Calculations on the (111) lamella of four hexagonal-stacked layers in AlP in F4̄3m (both faces combined, in a supercell with a 51 Å repeat) with TASK on r²SCAN geometries (remark: not checked against measurements; a shift away from the gap comes only from the repetition) yield a theoretical band gap narrowing of 0.013 eV, a valence band edge relative to the perfect crystal's of 0.055 eV and a conduction band edge relative to the perfect crystal's of 0.042 eV.
With LC-ωPBE-D3(BJ)/SMD//B3LYP-D4, we obtain for the conversion of In(OH)₂(OGa(OH)₂(H₂O))(H₂O) into Ga(OH)₃(H₂O) and InF(OH)₂(H₂O) by reaction with HF in water (pure water as a continuum only, non-dissociated solutes at 1 mol/L) (remark: checked against only a few measurements; the continuum hydrates HF too weakly) a Gibbs energy of reaction at 25 °C of -9.8 kJ/mol.
Calculations on the surface reaction Mo(NH)(OH)(ads) → Mo(H₂O)N(ads) on Mo/N-terminated β-Mo₂N(001) with RPBE//rev-vdW-DF2 (remark: this method puts whole depositions too far uphill) yield a reaction energy (each species adsorbed separately) of 1.38 eV.
With HSE06-D3(BJ)//r²SCAN+rVV10 with a ωB97M-V cluster correction, we obtain for the etch step (*Si)CF3 → *SiF + CF2(g) (CF2 leaving; once the site has reacted with 2 F2; C in place of the reacting Si atom) on Si(100)-(2×1):F with one F per dimer atom (supercell cross-section 1.18 nm²) (remark: r2SCAN+rVV10 missed its lab check on desorption; may include the relief of strain in an etched pit; other bonds change too) a reaction energy (to the separated products) of 1.00 eV and a desorption energy of the gaseous product of 0.29 eV.
Calculations on a C substitutional on N in YAl₃N₄ in Cm (ordered alloy, 2a site coordinated by 2 Al and 2 Y at an average distance of 1.99 Å) with G0W0 from r²SCAN + r²SCAN relaxation energies (remark: an unsure finite-size correction; the host's gap may be too narrow; not converged with the cell's size; not checked against measurements) yield a transition level above valence band (+3/+2) of 1.23 eV.
Calculations on the reaction CH3N(CH3)CH2CHN(CH3)CH3* → CH3N(CH3)CH2CHN(CH2)CH3* + H* on Al/Co-terminated CoAl(110) with rev-vdW-DF2 (remark: not checked against measurements) yield a reaction energy (each species adsorbed separately) of -0.50 eV.
With ωB97M-V//ωB97X-D3(BJ), we obtain for the gas-phase dissociation SnCl3(OEt) → SnCl2(OEt) + Cl (remark: not checked against measurements) a bond dissociation energy at 0 K of 3.60 eV.
Calculations on the CoSi₂/Al₀.₆₇Sc₀.₃₃N/CoSi₂ stack in short circuit ((0001)-oriented wurtzite film, Si-terminated (111) electrodes) (8 cation planes thick, ordered alloy with zigzag chains of the rarer cation, fluorite-type CoSi2 strained to fit the film, abrupt single-domain model, polarized from bottom to top, with one N moved from the film's outermost layer into the electrode at the bottom interface, one per 83 Å², neutral cell, planes counted from the interface that the polarization points away from) with r²SCAN+rVV10 (remark: not checked against measurements; an electrode reconstructed) yield a defect-induced band shift relative to the Fermi level in cation plane 7 of -0.02 eV and a defect-induced band shift relative to the Fermi level in cation plane 8 of 0.00 eV.
With HSE06 + Boltzmann transport with a constant mean free path, we obtain for BaSi2 in P6/mmm (r2SCAN structure) (remark: the same calculation in r2SCAN missed its lab check; the lattice has imaginary phonons at 295 K in one or more functionals; so anisotropic that a polycrystal's value can lie far from the mean) an ordinary weak-field Hall coefficient at 295 K (negative if electron-like) (field along a) of 0.092 ×10⁻¹⁰ m³/C, an ordinary weak-field Hall coefficient at 295 K (negative if electron-like) (field along c) of -1.69 ×10⁻¹⁰ m³/C and an ordinary weak-field Hall coefficient at 295 K (negative if electron-like) (averaged over directions) of -0.501 ×10⁻¹⁰ m³/C.
Calculations on Mn_W in free-standing monolayer 2H-WS₂ with rev-vdW-DF2 (remark: such values missed their lab check) yield a transition level above valence band (-1/-2) of 2.67 eV, a transition level below conduction band (-1/-2) of -0.81 eV and a transition level relative to the vacuum level (-1/-2) of -3.26 eV.
Calculations on a Mn substitutional on Ga complexed with a Ga vacancy defect in wurtzite GaN in P6₃mc (net magnetization 1 μB (q = +2), 2 μB (q = +1)) with HISS (remark: the spin is unsure; may be a broken-symmetry spin state; such values missed their lab check) yield a relaxation energy (charge +2, from the geometry of charge +1) of 0.75 eV, a Huang Rhys factor (charge +2, from the geometry of charge +1) of 18, an effective phonon energy (charge +2, along the +2/+1 configuration coordinate) of 36 meV, a relaxation energy (charge +1, from the geometry of charge +2) of 0.74 eV, a Huang Rhys factor (charge +1, from the geometry of charge +2) of 18 and an effective phonon energy (charge +1, along the +2/+1 configuration coordinate) of 37 meV.
With r²SCAN+rVV10, we obtain for a full inhibitor layer of chlorotrimethylsilane (bound by SiMe3Cl → SiC3H9* + Cl*) on bare TiN(100) surface (1.78 nm² periodic slab, molecular surface concentration 2.2 nm⁻²) (remark: its electronic state is in doubt) a diameter of the widest opening once the most weakly held molecule is removed of 4.4 Å, a fraction of the surface covered by the molecules' van der Waals spheres of 0.90, a diameter of the widest opening of 1.8 Å and a mean height of the molecules' top atoms above the surface of 4.8 Å.